HISS gives an O vacancy with added F near the interface of monoclinic HfO2(001) on amorphous SiO2 (0.6 angstroms inside the SiO2 (amorphous) from interface 1) (remark: one site in one model; shallow levels aren't counted; includes a wider rearrangement of the stack; its depth differs with its charge) a stable charge with the Fermi level at the VBM of monoclinic HfO2 of 1 e and a stable charge with the Fermi level at the CBM of monoclinic HfO2 of -1 e. r2SCAN+rVV10 on r2SCAN geometries gives one impact of a neutral 50 eV Ne atom on bare Si(100), with buckled dimers (p(2×2)) (incident along the normal, on a line that passes 1.79 Å from Si at the top and 0.84 Å from Si 1.4 Å below the top, slab at 0 K) (remark: not checked against measurements; not converged with the k-mesh; one trajectory, not a mean) a lasting energy change (of the relaxed slab holding the Ne and whatever left it, at rest, over the untouched slab and the free projectile) of 9.47 eV.